Calculated properties

HSE12 gives Pd substituting for Ni (next to 4 Fe, 5 Ni and 3 Pt) in Fe3Co2Pt3Ni4 (Pm) (1 in 8) an average DOS within approximately ±0.4 eV of the Fermi level of 0.195 states/eV per atom, a spin polarization ratio near the Fermi energy of -10.54 %, a total spin magnetic moment of the cell of 37.2 μ_B and a maximum local spin moment of 3.617 μ_B.